Ag$_2$PbBr$_4$ (C2/m), Cl$_{Br}$ (2-fold site), substituted fraction x = 1/16 by HSE06 (remark: doubtful: it includes the strain energy of another functional's geometry) → substitution energy -0.12 eV
SrAuZn$_2$Sn (I4mm), (100) facet, t$_{film}$ = 4.4 Å by r²SCAN → density of states within about 0.2 eV of the Fermi level 0.333 states/eV per atom
ZrNi$_2$Al$_5$ (I4/mmm) by r²SCAN → volume 14.5 Å³ per atom
Hf$_5$Zr$_3$N$_8$O$_4$ (Imm2) by PBEsol (remark: doubtful: it relaxed to a cell whose proportions differ from the given one's by over 8%) → longitudinal speed of sound in a polycrystal 5.802 km/s, transverse speed of sound in a polycrystal 2.535 km/s, elastic Debye temperature 329.7 K
Na$_6$Ca$_3$Ge$_3$Se$_2$Br$_{16}$ (P1), pair in the far arrangement by PBEsol+D3(BJ) → calculated widest gap near the Fermi level 1.616 eV, calculated gap between filled and empty levels 1.616 eV
InAuZrTe$_3$ (Cmcm), (010) facet, t$_{film}$ = 14.9 Å by PBEsol → surface energy 0.15 J/m²
Sr$_2$Pt$_3$AuSi$_4$ (P$\bar{4}$m2) by r²SCAN → density of states within about 0.4 eV of the Fermi level 0.402 states/eV per atom
HfV$_2$B$_6$ (P6/mmm), (10$\bar{1}$0) facet, t$_{film}$ = 9.1 Å by mBEEF → density of states within about 0.2 eV of the Fermi level 0.264 states/eV per atom
GaAl$_2$P$_3$ (Pm), Se$_{P}$ (site 4 of 6), substituted fraction x = 1/12 by LDA (remark: doubtful: it includes the strain energy of another functional's geometry) → substitution energy 0.51 eV
La$_2$Rh$_3$Zn (P6$_3$/mmc), (10$\bar{1}$0) facet, t$_{film}$ = 4.8 Å by r²SCAN → density of states within about 0.2 eV of the Fermi level 0.968 states/eV per atom
Zr$_2$FeSi$_2$ (P4/mbm), (100) facet, t$_{film}$ = 6.1 Å by optB88-vdW → density of states within about 0.2 eV of the Fermi level 0.833 states/eV per atom
BiSb$_3$S$_3$Te$_3$ (Pm), nanosheet, 1L by HISS+SOC (remark: doubtful) → ionization potential 5.64 eV
BaPbHgO$_2$Br$_2$ (Cm), (010) facet, t$_{film}$ = 4.1 Å by HISS+SOC → calculated band gap 4.53 eV
Sc$_2$N (I4$_1$/amd) by SCAN+rVV10 (remark: doubtful: it includes the strain energy of another functional's geometry) → formation energy -1.46 eV per atom
Ru$_2$Rh$_9$Pt (P4/mmm), neutral V$_{Rh}$ (site 4 of 4), 48-site supercell by r²SCAN → density of states within about 0.4 eV of the Fermi level 1.201 states/eV per atom
NaMg15C24 (Cm) by LDA (remark: doubtful: the moment doesn't fit the electron count, so bands are partly filled on this k-mesh) → largest spin moment on one atom 0.101 μB
L12 VPd$_3$, Be$_{Pd}$, substituted fraction x = 1/24 by HISS (remark: doubtful: the cells may be in different spin or electronic states, so their differences needn't come from the stated change) → density of states within about 0.4 eV of the Fermi level 0.427 states/eV per atom, spin polarisation near the Fermi level 22.54 %, net spin moment of the cell 17.4 μB, largest spin moment on one atom 2.421 μB
ZrNiAl (P$\bar{6}$2m), (10$\bar{1}$0) facet, t$_{film}$ = 17.8 Å by PBEsol → density of states within about 0.2 eV of the Fermi level 0.642 states/eV per atom
SrAu2In (R-3m), Pb substituting for In, 1 in 8 by HSE06 → density of states within about 0.4 eV of the Fermi level 0.396 states/eV per atom
SrCaRh$_2$Ge$_2$ (P4mm), Pb$_{Ge}$ (site 2 of 2), x_Pb = 25% by r²SCAN → lattice constant a 4.305 Å, mean distance from the doped site to its 4 nearest neighbours 2.744 Å, change in volume per atom 3.368 %
HoB12 (Fm-3m) by mBEEF (remark: doubtful: it includes the strain energy of another functional's geometry) → formation energy -0.24 eV per atom
Co2Pt2PdNi (P4mm), Ru substituting for Co (next to 4 Co and 8 Pt), 25% Ru by optB88-vdW → density of states within about 0.4 eV of the Fermi level 1.341 states/eV per atom, spin polarisation near the Fermi level -36.35 %, net spin moment of the cell 7.838 μB, largest spin moment on one atom 1.789 μB
Ti2N2S (P63/mmc), As substituting for S, 1 in 6 by r²SCAN → density of states within about 0.4 eV of the Fermi level 0.142 states/eV per atom
Sr$_4$RhAg$_2$ (C2/m) by r²SCAN → volume 33.7 Å³ per atom
Sc$_5$AlN$_6$ (Cmmm) by HSE06 → formation energy -1.93 eV per atom
WCoGe (P$\bar{6}$2m), (10$\bar{1}$0) facet, t$_{film}$ = 10.4 Å by HSE06 (remark: doubtful: it includes the strain energy of another functional's geometry) → surface energy 2.56 J/m²
BaHfAsPO$_8$ (Cm) by r²SCAN → volume 15.3 Å³ per atom
TiTaNb2C3 (R3m) by r²SCAN → lattice constant a 3.120 Å, lattice constant c 30.23 Å, density 8.810 g/cm³, mean distance to the nearest neighbour 2.167 Å, shortest distance between two atoms 2.140 Å
protactinium diphosphide (P4/nmm), neutral V$_{P}$ (5-fold site), 24-site supercell by HSE06 → density of states within about 0.4 eV of the Fermi level 0.539 states/eV per atom
1T-TaS2 (P-3m1), Hf substituting for Ta, 1 in 9 by r²SCAN → density of states within about 0.4 eV of the Fermi level 0.439 states/eV per atom
Sr$_2$SiS$_4$ (P2$_1$/m), Te$_{S}$ (site 2 of 3), substituted fraction x = 1/16 by HSE06 → substitution energy 1.17 eV
hcp ruthenium by LDA → density of states within about 0.4 eV of the Fermi level 0.803 states/eV per atom